First-principles data

Q: What does rev-vdW-DF2 give for S substituting for C (next to 1 Hf, 2 Nb and 3 Ta) in Hf2Ta2NbC5 [C2/m] (1 in 15)?
A: The density of states within about 0.4 eV of the Fermi level is 0.280 states/eV per atom.

Q: What does SCAN give for substitutional B on the C site (B_C) (next to 6 Ta) in ZrTa₂C₃ [P3̄m1, No. 164] (with 16.7% boron)?
A: The density of states within about 0.4 eV of the Fermi level is 0.253 states/eV per atom.

Task: estimate the GGA-PBE result for a neutral Si vacancy (site 2 of 2) in Si2CGe [Pmc21] (32-atom cell).
Answer: density of states within about 0.4 eV of the Fermi level 0.132 states/eV per atom

Q: What does r²SCAN give for a neutral vacant Al site (Va_Al) (next to 6 Al and 6 Nb) in HfNb₃Al₂C₂ [P3m1, No. 156] (32-site supercell)?
A: The density of states within about 0.4 eV of the Fermi level is 0.372 states/eV per atom.

Q: What does GGA-PBE give for Mg6AgIn [P4/mmm]?
A: The density of states within about 0.4 eV of the Fermi level is 0.406 states/eV per atom.

Task: estimate the r²SCAN result for a neutral vacant Hf site (Va_Hf) (site 4 of 4) in Hf₈N₅ [P4̄m2, No. 115] (26-site supercell).
Answer: density of states within about 0.4 eV of the Fermi level 0.448 states/eV per atom

Q: What does GGA-PBE give for Hf₄CN₃ [Pm3̄m, No. 221]?
A: The density of states within about 0.4 eV of the Fermi level is 0.263 states/eV per atom and the energy of mixing from HfN and HfC in the Fm-3m structure is -48.03 meV/atom.

Task: estimate the r²SCAN result for NbWAl₆ [P4/mmm, No. 123] (remark: doubtful).
Answer: density of states within about 0.4 eV of the Fermi level 0.344 states/eV per atom